formula; space group; case; method; heat-carrier mean free path (median) [nm]; median vg of heat-carrying phonons [km/s]; median lifetime of heat-carrying phonons [ps]
Sc₄SeTe₅; C2/m, no. 12; T = 600 K; r2SCAN+rVV10; 13; 1.7; 7.6
wurtzite boron nitride; -; T = 300 K; r2SCAN; 270; 9.8; 24
magnesium chromium sulfide (Mg₆CrS₈); Fm-3m, no. 225; T = 300 K; r2SCAN; 13; 3.0; 3.8
Al₂AsP; P-4m2, no. 115; T = 300 K; r2SCAN; 420; 3.5; 120
iron zirconium chloride (FeZr₆Cl₁₄); Cmce, no. 64; T = 300 K; r2SCAN+rVV10; 54; 1.9; 26
SrSiN2; P21/c; at 600 K; r2SCAN; 1.8; 2.8; 0.96
zinc chromium sulfide (ZnCr₅S₈); I-4m2, no. 119; T = 300 K; r2SCAN; 110; 3.2; 30
Dy3NiAlS7; P63; at 600 K; r2SCAN; 17; 2.3; 7.1
scandium tantalate; Pnc2, no. 30; T = 600 K; r2SCAN; 23; 3.0; 5.9
V-Pd compound VPd₃; Pm-3m, no. 221; T = 600 K; r2SCAN; 3.9; 2.3; 1.7
potassium neptunium nitride (KNpN₂); C2/m, no. 12; T = 600 K; r2SCAN; 11; 2.6; 4.1
Br₂Fe₂O₅Sr₃; I4/mmm, no. 139; T = 300 K; r2SCAN+U+rVV10; 12; 2.5; 5.2
In3Al5O12; Ia-3d; at 300 K; r2SCAN; 32; 3.7; 6.8
cadmium zinc selenide (Cd₂ZnSe₃); Imm2, no. 44; T = 300 K; r2SCAN+rVV10; 130; 1.9; 60
SbSe₃Y; P2₁/m, no. 11; T = 600 K; r2SCAN+rVV10; 20; 1.8; 9.7
gallium aluminum phosphide (GaAlP₂); R3m, no. 160; T = 300 K; r2SCAN; 380; 3.6; 97
zinc nickel gallium oxide (ZnNiGaO₄); C2/c, no. 15; T = 300 K; r2SCAN+U; 160; 3.9; 38
La2Ti4O11; C2/c; at 300 K; r2SCAN; 22; 3.2; 7.6
CaO₆P₂Rb₂; R-3m, no. 166; T = 300 K; r2SCAN; 5.7; 2.3; 3.0
strontium bismuth vanadium oxide (SrBiVO₅); P-1, no. 2; T = 600 K; r2SCAN; 9.4; 2.3; 4.1
copper manganese tin sulfide (CuMnSnS₄); Imma, no. 74; T = 600 K; r2SCAN; 41; 2.9; 12
GeO₅Sc₂; C2/c, no. 15; T = 600 K; r2SCAN; 35; 3.7; 7.9
titanium ruthenium arsenide (Ti₂Ru₃As₂); R3m, no. 160; T = 600 K; r2SCAN; 13; 2.9; 4.2
TlSe-type thallium indium ditelluride; -; T = 300 K; r2SCAN+rVV10; 3.8; 1.2; 3.3